Within HSE06, Ca7MgIr16O48 [P-1] is found to have a calculated E_gap of 1.34 eV.
The (100) surface of Si2BSb [I-42d] was studied in r2SCAN, where its E_surf equals 1.05 J/m2.
Within r2SCAN+rVV10, Ti₈Sn [I4/mmm, tetragonal] is found to have a shear modulus of 48 GPa and an elastic modulus of 126 GPa.
Be₂GeSiN₄ [I4̄, tetragonal] was studied in HSE06, where its calculated direct band gap equals 4.83 eV and its calculated band gap with SOC equals 4.70 eV.
A neutral Ca vacancy in CaPtGe [Pnma] was studied in r2SCAN, where its vacancy-induced change in total magnetic moment equals 0.00 μ_B.
Within r2SCAN, Fe₂Co₃Si [P3̄m1, trigonal] is found to have a shear modulus of 122 GPa and an elastic modulus of 306 GPa.
A (001)-oriented surface of La₃Pd₄Zn₄ [Immm, orthorhombic] was studied in r2SCAN, where its E_surf equals 1.08 J/m2.
PrSeF [P4/nmm, tetragonal] was studied in r2SCAN+rVV10, where its volumetric mass density equals 6.70 g/cm³ and its formation energy with respect to competing phases equals -20 meV per atom.
Ag₂ZrTe₃ [C2/m, monoclinic] was studied in r2SCAN (remark: another defect is cheaper), where its ΔE for the lowest-energy site swap of two unlike atoms equals 1.39 eV.
Within r2SCAN, La3BiO6 [R-3] is found to have an atomic volume of 18.1 Å³/atom.
Within r2SCAN+U+rVV10, MnGe2Se4 [C2/m] is found to have a volumetric mass density of 4.71 g/cm³ and a formation energy with respect to competing phases of 33 meV per atom.
Mg₄Ti₅NbO₁₆ [P1, triclinic] was studied in r2SCANh, where its atomic volume equals 11.1 Å³/atom.
Within r2SCAN+rVV10, WMoO4 [P-1] is found to have a volumetric mass density of 8.63 g/cm³, a formation energy with respect to competing phases of -11 meV per atom, an atomization energy per atom of 6.44 eV per atom and a D(E_F) of 0.18 per eV per atom.
monoclinic lanthanum tantalate was studied in a fit to the RPA's screening (on r2SCAN's bands), where its range-separation parameter μ equals 1.41 Å⁻¹.
Within the study of doping limits (r2SCAN, against HSE06's band edges), orthorhombic Cu₈SiSe₆ is found to have an n-type doping limit below the conduction band minimum of 1.00 eV.
A (001)-oriented surface of NiMnV₄O₁₂ [P1̄, triclinic] was studied in r2SCAN+U, where its ionisation energy equals 6.08 eV.
The (210) surface of ScZr2Si2 [P4/mbm] was studied in r2SCAN+rVV10, where its workfunction equals 3.26 eV.
Sr2Sn [Pnma] was studied in r2SCAN+rVV10, where its formation energy per atom equals -0.77 eV per atom.
Within PBEsol, Hf₂NbC₂ [C2/c, monoclinic] is found to have an atomic volume of 14.1 Å³/atom.
Substitutional sodium on the cadmium site in CdGaON [Pca2₁, orthorhombic] was studied in the study of a defect (r2SCAN, against HSE06's band edges, with one trapped carrier's self-interaction removed), where its defect formation energy (DFE) with E_F at the center of the band gap, under defect-favoring growth conditions equals 1.97 eV.
Within an optimally tuned hybrid with spin-orbit coupling, MgZnSn₂As₄ [I4̄, tetragonal] is found to have a calculated E_gap of 0.91 eV.
Within r2SCAN+U, a neutral vacant vanadium site in zinc metavanadate (ZnV₂O₆) [C2/c, monoclinic] (under vanadium-rich conditions) is found to have an E_form of 10.58 eV.
Within r2SCAN, Ba₂CuSi [R3m, rhombohedral] is found to have an atomic volume of 37.3 Å³/atom.
rubidium tellurite (Rb₂TeO₃) [C2/m, monoclinic] was studied in DD-r2SCANH with spin-orbit coupling, where its calculated E_gap equals 6.72 eV.
Ag₁₆Cd₈RhSi₇O₃₂ [P1, triclinic] was studied in r2SCAN, where its volumetric mass density equals 6.64 g/cm³, its formation energy with respect to competing phases equals 96 meV per atom and its atomization energy per atom equals 4.21 eV per atom.
Within r2SCAN+rVV10, SrAu₂Ge₂ [I4/mmm, tetragonal] is found to have a compression modulus of 84 GPa.
Within r2SCAN, boron at an interstitial site in Sc₃MoN₄ [P2/c, monoclinic] (remark: may include the filling of a band) is found to have a binding energy (BE) of one additional B atom of -3.43 eV.
1T-platinum diselenide was studied in r2SCAN+rVV10, where its layer exfoliation energy equals 22.1 meV/Å^2 and its exfoliation energy without dispersion correction equals 2.81 meV/Å^2.
RbInTe [Cmcm, orthorhombic] was studied in HSE06+D3, where its calculated E_gap equals 0.29 eV.
HgZn₂Se₃ [Cc, monoclinic] was studied in r2SCAN+D4, where its shear modulus equals 23 GPa and its elastic modulus equals 62 GPa.
Cs₄Sc₄TaP₇S₂₈ [P1, triclinic] was studied in HSEsol, where its formation energy per atom equals -1.03 eV per atom.
A (001)-oriented surface of BaAu₃In₃ [Pmmn, orthorhombic] was studied in r2SCAN, where its E_surf equals 0.77 J/m2.